Calculated properties

Compound & Case & Functional & Remark & Initial-state contribution to the O 1s binding energy shift from the average over O atoms in the defect-free film [eV] & Initial-state O 1s core-level shift (CLS) from the same atom's binding energy in the pristine structure [eV] \\
\hline
InGaZnO$_4$ (amorphous, low density, 5.53 g/cm³) & O atom (bonded to 3 In and 1 Zn; 3.64 Å from the defect) at an O vacancy (charge 0; the missing O was bonded to 2 In and 1 Ga; nearest metals Ga at 1.8 Å, In at 1.8 Å, In at 2.7 Å, Ga at 2.9 Å and Zn at 3.3 Å) & DFT (r2SCAN) & not checked against measurements; a learned potential made the glass; with the core hole its sign may differ & -0.51 & 0.00 \\